Computed values

| formula | space group | system | theory | result |
|---|---|---|---|---|
| V5Ni | No. 10 | +1.5% isotropic strain within the (001) plane | r2SCAN | distance from Ni to its farthest first-shell neighbor 3.041 Å |
| Ni3Sn4 | C2/m | at 10 GPa | r2SCAN | distance from Ni to its farthest first-shell neighbor 2.676 Å; volumetric strain -7.152 % |
| TiNi2 | No. 63 | - | r2SCAN | distance from Ni to its farthest first-shell neighbor 2.748 Å |
| ordered Ta0.5Nb1.5Ni | No. 38 | -1.6% isotropic strain within the (100) plane | r2SCAN | distance from Ni to its farthest first-shell neighbor 2.795 Å; out-of-plane strain ε⊥ for the (100) orientation 2.569 % |
| Na2NiZnO4 | P2/m | -2.4% uniaxial strain along [100] | r2SCAN | distance from Ni to its farthest first-shell neighbor 1.929 Å; mean ε_trans 0.606 % |
| Pt2Mo-type VNi2 | - | -2.4% isotropic strain within the (001) plane | r2SCAN | distance from Ni to its farthest first-shell neighbor 2.571 Å; out-of-plane strain ε⊥ for the (001) orientation 1.904 % |
| CoNiAgIr | No. 25 | under uniaxial strain of -1% in the [010] direction | r2SCAN | distance from Ni to its farthest first-shell neighbor 3.056 Å; mean ε_trans 0.316 % |
| NbNi3 | No. 59 | - | r2SCAN | distance from Ni to its farthest first-shell neighbor 2.688 Å |
| TiTaNi2Al4 | No. 25 | under uniaxial strain of -1% in the [001] direction | r2SCAN | distance from Ni to its farthest first-shell neighbor 2.906 Å; mean ε_trans 0.298 % |
| Nb6Pt3CuNi2 | C2/m | at 20 GPa | r2SCAN | distance from Ni to its farthest first-shell neighbor 2.737 Å; volumetric strain -7.429 % |
| Zr2Ni2Sn | No. 65 | - | r2SCAN | distance from Ni to its farthest first-shell neighbor 2.705 Å |
| NiCuAl | No. 63 | -2.4% isotropic strain within the (010) plane | r2SCAN | distance from Ni to its farthest first-shell neighbor 2.993 Å; out-of-plane strain ε⊥ for the (010) orientation 1.835 % |